Computed values

amorphous oxide of In and Ga in the atomic ratio 3:1, O atom (bonded to 3 In; 2.61 Å from the defect) at an O vacancy holding one H (charge -1; as H on metal; the missing O was bonded to 2 In and 2 Ga; nearest metals Ga at 1.8 Å, In at 2.3 Å, In at 2.6 Å, Ga at 3.4 Å and Ga at 3.5 Å) by HSE06 on r2SCAN geometries (remark: such values missed their lab check; a learned potential made the glass; the structure isn't a minimum in HSE06; it may ionize in a larger cell; metals trap two of the electrons, and in HSE06 such forms are almost never as stable as charge +1; includes a lasting rearrangement of the glass) → ¹⁷O quadrupole coupling constant (C_Q) 4.87 MHz
amorphous InGaZnO4 cooled from the melt at 3 K/ps, O atom (bonded to 3 In and 1 Zn; 3.86 Å from the defect) at interstitial H (charge +1; as a hydroxyl; nearest metals Ga at 2.4 Å, Zn at 2.5 Å, In at 2.6 Å, In at 3.1 Å and Zn at 3.1 Å) by HSE06 on r2SCAN geometries (remark: such values missed their lab check; a learned potential made the glass) → ¹⁷O quadrupole coupling constant (C_Q) 1.81 MHz
amorphous oxide of In and Ga in the atomic ratio 1:1, O atom (bonded to 2 In and 2 Ga; 3.71 Å from the defect) at an O vacancy holding one H (charge +1; as H on metal; the missing O was bonded to 3 In and 1 Ga; nearest metals Ga at 1.9 Å, In at 2.3 Å, In at 2.6 Å, In at 2.7 Å and Ga at 3.6 Å) by HSE06 on r2SCAN geometries (remark: such values missed their lab check; a learned potential made the glass) → ¹⁷O quadrupole coupling constant (C_Q) 2.15 MHz
amorphous In-Ga oxide (In:Ga = 1:5), O atom (bonded to 3 Ga; 2.64 Å from the defect) at an O vacancy holding one H (charge -1; as H on metal; the missing O was bonded to 3 Ga; nearest metals Ga at 1.4 Å, Ga at 1.9 Å, Ga at 2.0 Å, Ga at 3.2 Å and Ga at 3.5 Å) by HSE06 on r2SCAN geometries (remark: such values missed their lab check; a learned potential made the glass; metals trap two of the electrons, and in HSE06 such forms are almost never as stable as charge +1) → ¹⁷O quadrupole coupling constant (C_Q) 5.39 MHz